Calculated properties

## lutetium vanadate (space group P4/nbm, No. 125)
DFT-r2SCAN results
density ρ: 7.17 g/cm³
decomposition energy ΔE_d (compound minus competing phases): 75 meV per atom
cohesion energy: 6.57 eV atom⁻¹
measured: LuVO4 (zircon type, I41/amd): density = 6.23 g/cm³

## CuNCl (space group Pbam, No. 55)
r2SCAN+rVV10 results
density ρ: 2.90 g/cm³
cohesion energy: 3.75 eV atom⁻¹

## ThMn2CuGe (space group I4mm, No. 107)
DFT-r2SCAN results
density ρ: 8.55 g/cm³
cohesion energy: 4.41 eV atom⁻¹
density of states at the Fermi level: 0.401 per eV per atom

## (H3O)CoBr3 (space group P63, No. 173)
DFT-r2SCAN results
density ρ: 3.60 g/cm³
cohesion energy: 3.05 eV atom⁻¹

## TlAgS (space group P213)
r2SCAN+rVV10 results
density ρ: 7.75 g/cm³
cohesion energy: 3.11 eV atom⁻¹

## VNiP (space group Pnma)
DFT-PBE results
density ρ: 6.65 g/cm³
decomposition energy ΔE_d (compound minus competing phases): -48 meV per atom
cohesion energy: 5.32 eV atom⁻¹
density of states at the Fermi level: 0.51 per eV per atom

## MnAl3 (space group Pm-3m, No. 221)
DFT-r2SCAN results
density ρ: 3.81 g/cm³
cohesion energy: 3.69 eV atom⁻¹
density of states at the Fermi level: 0.406 per eV per atom
measured: MnAl3 (phase not stated): density = 3.896 g/cm³ (X-ray)

## GeAs2O4F2 (space group P1, No. 1)
DFT-PBE results
density ρ: 2.96 g/cm³
decomposition energy ΔE_d (compound minus competing phases): -6 meV per atom
cohesion energy: 4.34 eV atom⁻¹

## Cs3SnF5 (space group Amm2, No. 38)
DFT-r2SCAN results
density ρ: 4.36 g/cm³
cohesion energy: 3.80 eV atom⁻¹

## NaCl-type silver monoiodide
DFT-r2SCAN results
density ρ: 6.78 g/cm³
decomposition energy ΔE_d (compound minus competing phases): 40 meV per atom
cohesion energy: 2.33 eV atom⁻¹
measured: AgI (phase not stated): density = 5.68 g/cm³ (298 K), cohesive energy = 108 kcal/mol

## NaLi2AlF6 (space group I41/acd, No. 142)
DFT-r2SCAN results
density ρ: 2.75 g/cm³
decomposition energy ΔE_d (compound minus competing phases): 19 meV per atom
cohesion energy: 4.75 eV atom⁻¹

## Ta2W2Ni (space group I4/mmm, No. 139)
DFT-PBE results
density ρ: 16.41 g/cm³
decomposition energy ΔE_d (compound minus competing phases): 130 meV per atom
cohesion energy: 7.61 eV atom⁻¹
density of states at the Fermi level: 1.21 per eV per atom

## V2O2F (space group C2/c, No. 15)
DFT-r2SCAN results
density ρ: 4.78 g/cm³
decomposition energy ΔE_d (compound minus competing phases): 25 meV per atom
cohesion energy: 5.85 eV atom⁻¹

## Ba3Gd2Sc2O9 (space group R32, No. 155)
DFT-r2SCAN results
density ρ: 6.29 g/cm³
decomposition energy ΔE_d (compound minus competing phases): -3 meV per atom
cohesion energy: 6.44 eV atom⁻¹

## Rb2LiScBr6 (space group Fm-3m, No. 225)
DFT-r2SCAN results
density ρ: 3.78 g/cm³
decomposition energy ΔE_d (compound minus competing phases): 4 meV per atom
cohesion energy: 3.47 eV atom⁻¹

## Cs3Ag3Sb2 (space group R-3m, No. 166)
r2SCAN+rVV10 results
density ρ: 5.54 g/cm³
decomposition energy ΔE_d (compound minus competing phases): -12 meV per atom
cohesion energy: 2.60 eV atom⁻¹

## Rb2CrH5 (space group P4/mmm, No. 123)
DFT-r2SCAN results
density ρ: 2.62 g/cm³
cohesion energy: 2.32 eV atom⁻¹

## K4P2O7 (space group R3m)
DFT-r2SCAN results
density ρ: 2.40 g/cm³
cohesion energy: 4.67 eV atom⁻¹
measured: K4P2O7 (phase not stated): density = 2.33 g/cm³

## NaInSn2 (space group C2221, No. 20)
DFT-r2SCAN results
density ρ: 5.15 g/cm³
cohesion energy: 2.71 eV atom⁻¹

## Cs2TiMoN4 (space group F-43m)
DFT-PBE results
density ρ: 4.69 g/cm³
decomposition energy ΔE_d (compound minus competing phases): -19 meV per atom
cohesion energy: 5.01 eV atom⁻¹

## Ti5Al3 (space group I4/mmm, No. 139)
DFT-r2SCAN results
density ρ: 4.07 g/cm³
decomposition energy ΔE_d (compound minus competing phases): 14 meV per atom
cohesion energy: 4.63 eV atom⁻¹
density of states at the Fermi level: 1.01 per eV per atom

## Li2TcCl6 (space group R-3, No. 148)
r2SCAN+rVV10 results
density ρ: 2.84 g/cm³
decomposition energy ΔE_d (compound minus competing phases): -41 meV per atom
cohesion energy: 3.54 eV atom⁻¹

## Sr2GeP4 (space group P-4c2)
DFT-r2SCAN results
density ρ: 3.39 g/cm³
decomposition energy ΔE_d (compound minus competing phases): 243 meV per atom
cohesion energy: 3.61 eV atom⁻¹

## Rb2NiC2 (space group P-3m1, No. 164)
r2SCAN+rVV10 results
density ρ: 3.48 g/cm³
decomposition energy ΔE_d (compound minus competing phases): 124 meV per atom
cohesion energy: 4.30 eV atom⁻¹

## antimonous chloride (space group Pnma, No. 62)
r2SCAN+rVV10 results
density ρ: 3.35 g/cm³
decomposition energy ΔE_d (compound minus competing phases): -282 meV per atom
cohesion energy: 2.78 eV atom⁻¹
measured: density = 3.14 g/cm³ (288 to 298 K), cohesive energy = 2.61 eV per atom (heats of formation)

## NaGdTiO4 (space group Ama2)
r2SCAN+U results
density ρ: 4.57 g/cm³
decomposition energy ΔE_d (compound minus competing phases): 121 meV per atom

## HfMoO4(TeO3) (space group R3)
r2SCAN+D4 results
density ρ: 4.64 g/cm³
decomposition energy ΔE_d (compound minus competing phases): 44 meV per atom

## NaCaNi4As4 (space group P4/nmm, No. 129)
r2SCAN+rVV10 results
density ρ: 6.20 g/cm³
decomposition energy ΔE_d (compound minus competing phases): 2 meV per atom
cohesion energy: 4.09 eV atom⁻¹
density of states at the Fermi level: 0.51 per eV per atom

## PbPoS3 (space group Pnma, No. 62)
DFT-r2SCAN results
density ρ: 6.37 g/cm³
decomposition energy ΔE_d (compound minus competing phases): 11 meV per atom
cohesion energy: 3.03 eV atom⁻¹

## inverse Heusler Ti2CoGa
DFT-r2SCAN results
density ρ: 6.59 g/cm³
decomposition energy ΔE_d (compound minus competing phases): 206 meV per atom
cohesion energy: 4.51 eV atom⁻¹
density of states at the Fermi level: 0.58 per eV per atom

## SrGe4N6 (space group Cm, No. 8)
DFT-r2SCAN results
density ρ: 5.11 g/cm³
decomposition energy ΔE_d (compound minus competing phases): 19 meV per atom
cohesion energy: 4.54 eV atom⁻¹

## NiVO3 (space group I4mm)
DFT-r2SCAN results
density ρ: 3.86 g/cm³
cohesion energy: 5.52 eV atom⁻¹